Computed values

Zr<sub>4</sub>BiSbAs<sub>2</sub> in P-6m2 by DFT (r2SCAN) → R at λ = 450 nm 48 %, R at λ = 550 nm 46 %, R at λ = 633 nm 47 %, R at λ = 650 nm 47 %
MgPt<sub>3</sub>Cu<sub>2</sub> in Cmmm by DFT (r2SCAN) → R at λ = 450 nm 55 %, R at λ = 550 nm 56 %, R at λ = 633 nm 61 %, R at λ = 650 nm 62 %
Sc2ZrGaO in P4/mmm by DFT (r2SCAN) → R at λ = 450 nm 55 %, R at λ = 550 nm 53 %, R at λ = 633 nm 55 %, R at λ = 650 nm 55 %
CaY<sub>2</sub>Au<sub>2</sub> in P4/mbm by DFT (r2SCAN) → R at λ = 450 nm 53 %, R at λ = 550 nm 63 %, R at λ = 633 nm 64 %, R at λ = 650 nm 64 %
CoRh<sub>3</sub>Zn<sub>2</sub> in P4/mmm by DFT (r2SCAN) → R at λ = 450 nm 58 %, R at λ = 550 nm 60 %, R at λ = 633 nm 60 %, R at λ = 650 nm 60 %
Ba<sub>2</sub>RhIrSn<sub>4</sub> in Amm2 by DFT (r2SCAN) → R at λ = 450 nm 40 %, R at λ = 550 nm 37 %, R at λ = 633 nm 40 %, R at λ = 650 nm 41 %
VMnFe<sub>2</sub> in P4/mmm by DFT (r2SCAN) → R at λ = 450 nm 56 %, R at λ = 550 nm 60 %, R at λ = 633 nm 56 %, R at λ = 650 nm 55 %
C14 TiZn2 in P63/mmc by DFT (r2SCAN) → R at λ = 450 nm 50 %, R at λ = 550 nm 53 %, R at λ = 633 nm 57 %, R at λ = 650 nm 57 %
CaMg<sub>2</sub>Ge<sub>2</sub> in P4/nmm by DFT (r2SCAN) → R at λ = 450 nm 54 %, R at λ = 550 nm 44 %, R at λ = 633 nm 36 %, R at λ = 650 nm 35 %
La<sub>2</sub>Rh<sub>9</sub>B<sub>6</sub> in P6/mmm by DFT (r2SCAN) → R at λ = 450 nm 39 %, R at λ = 550 nm 45 %, R at λ = 633 nm 50 %, R at λ = 650 nm 51 %
quaternary Heusler VFeCoAl in F-43m by DFT (r2SCAN) → R at λ = 450 nm 62 %, R at λ = 550 nm 58 %, R at λ = 633 nm 55 %, R at λ = 650 nm 55 %
PdSbSe in P213 by DFT (r2SCAN) → R at λ = 450 nm 49 %, R at λ = 550 nm 45 %, R at λ = 633 nm 47 %, R at λ = 650 nm 49 %
BaGa3Ge in I4mm by DFT (r2SCAN) → R at λ = 450 nm 62 %, R at λ = 550 nm 59 %, R at λ = 633 nm 58 %, R at λ = 650 nm 57 %
CaZnAl in R-3m by DFT (r2SCAN) → R at λ = 450 nm 56 %, R at λ = 550 nm 65 %, R at λ = 633 nm 70 %, R at λ = 650 nm 71 %
LaTaNbIr<sub>2</sub> in I-4m2 by DFT (r2SCAN) → R at λ = 450 nm 48 %, R at λ = 550 nm 51 %, R at λ = 633 nm 51 %, R at λ = 650 nm 51 %
CaMgGa3 in I-4m2 by DFT (r2SCAN) → R at λ = 450 nm 59 %, R at λ = 550 nm 59 %, R at λ = 633 nm 57 %, R at λ = 650 nm 57 %